Computed values

Calculations on SrLa₃Zn₂ (#123) with DFT-HSE06 yield an average DOS within approximately ±0.2 eV of the Fermi level of 1.004 states/eV per atom.

Calculations on a (110) surface slab of TiV₅ (~14 Å thick ({211} of the parent cubic lattice), outermost V replaced by Nb) with DFT-HSE06 yield an average DOS within approximately ±0.2 eV of the Fermi level of 0.958 states/eV per atom.

With vdW-DF3-opt2, we obtain for a (001) surface slab of CaNiIn₂ (ca. 8 Å thick, outermost indium exchanged for cadmium) an average DOS within approximately ±0.2 eV of the Fermi level of 0.541 states/eV per atom.

Calculations on the Au₂Cu₃In (101̄0) surface (#189) (12.7 Å thick film) with r²SCAN+SOC (remark: doubtful: the cells may differ in a second way, such as a distortion that only some of them made, so their differences needn't come from the stated change) yield an average DOS within approximately ±0.2 eV of the Fermi level of 0.297 states/eV per atom.

Calculations on HfTiS₂Se₂ (#6) with DFT-PBEsol yield an average DOS within approximately ±0.2 eV of the Fermi level of 0.111 states/eV per atom.

With DFT-HSE06, we obtain for the NbV₄W₅ (110) surface (#123) (4.4 Å thick film) an average DOS within approximately ±0.2 eV of the Fermi level of 0.961 states/eV per atom.

With DFT-r2SCAN, we obtain for the Ti₃SiO (110) surface (#63) (9.0 Å thick film) an average DOS within approximately ±0.2 eV of the Fermi level of 0.677 states/eV per atom.

With DFT-PBEsol, we obtain for ScAg₄ (#87) an average DOS within approximately ±0.2 eV of the Fermi level of 0.346 states/eV per atom.

With DFT-r2SCAN, we obtain for AgAuTe (C2/m) (remark: doubtful: it relaxed to a cell whose proportions differ from the given one's by over 8%) an average DOS within approximately ±0.2 eV of the Fermi level of 0.105 states/eV per atom, a modulus of rigidity (Hill average) of 11.69 GPa, a Young's modulus (Voigt–Reuss–Hill average) of 31.21 GPa, a Poisson's ratio from the Hill-averaged bulk and shear moduli of 0.335, a polycrystalline P-wave velocity of 2.236 km s⁻¹ and a polycrystalline shear wave velocity of 1.115 km s⁻¹.

With DFT-PBEsol, we obtain for the ZrPd₅Ag₂ (100) surface (#139) (6.0 Å thick film) an average DOS within approximately ±0.2 eV of the Fermi level of 0.514 states/eV per atom.

With DFT-PBEsol, we obtain for the Cr₂Pt₆B (111) surface (#225) (18.4 Å thick film) an average DOS within approximately ±0.2 eV of the Fermi level of 0.921 states/eV per atom, a spin polarization near the Fermi level of 71.44 % and a highest spin magnetic moment among all atomic sites of 3.386 Bohr magnetons.

Calculations on the CoPt₂Ni₃ (101̄0) surface (#164) (4.6 Å thick film) with DFT (LDA) yield an average DOS within approximately ±0.2 eV of the Fermi level of 1.800 states/eV per atom, a spin polarization near the Fermi level of -69.80 % and a highest spin magnetic moment among all atomic sites of 1.975 Bohr magnetons.